Pca2₁ ZrO2 with 6.25% Si on the cation sites, (001)-oriented film at -2% epitaxial strain, biaxial, one Zr30Si2O64 special quasirandom structure, uniform switching through the Pbcm phase, oxygen ions passing through the cation planes
functional: DFT (r2SCAN)
remark: not checked against measurements
switching barrier: 148.7 meV per formula unit
energy of the reversed state relative to the start, with the dopants left in place: -1.4 meV per formula unit
spontaneous polarization (half the charge switched along c): 78.8 μC/cm²

polar orthorhombic (Pca21) ZrO2 with Sc on 3.12% of the cation sites and Nb on 3.12% of the cation sites, stress-free, one quasi-random Zr30ScNbO64 cell, lowest unconstrained path found for polarization reversal in 32 formula units
functional: DFT (PBEsol)
remark: not checked against measurements
switching barrier: 36.7 meV per formula unit

polar Pca2₁ Hf0.5Zr0.5O2 with cation-site fractions of 12.5% Ga and 12.5% Nb, zero stress, single Hf12Zr12Ga4Nb4O64 SQS, lowest-energy unconstrained switching path found, 32 f.u. reversed
functional: DFT (LDA)
remark: not checked against measurements; the saddle is unconfirmed
switching barrier: 9.5 meV per formula unit

Pca2_1 HfO2:(Al,Ce) with 6.25% Al and 3.12% Ce on the cation sublattice and 1.56% charge-compensating V_O on the O sublattice, stress-free, one Hf29Al2CeO63 SQS, homogeneous ferroelectric reversal along the tetragonal-mediated path
functional: r²SCAN+rVV10
remark: not checked against measurements; the tetragonal structure is distorted
switching barrier: 51.0 meV per formula unit
energy of the reversed state relative to the start, with the dopants left in place: 19.3 meV per formula unit
spontaneous polarization (half the charge switched along c): 46.0 μC/cm²